{"compound": "gallium monoarsenide", "system": "point defect Os_Ga, lowest-energy structure taken separately for each charge", "method": "HSE06", "remark": "the spin is unsure; a charge isn't stable at this strain", "change in formation energy at a hydrostatic volume change of +1.5% (charge -1, Fermi level at the valence band top) [meV]": 9, "change in formation energy at +2% biaxial strain in the (001) plane in the most favourable orientation (charge -1, Fermi level at the valence band top) [meV]": -246}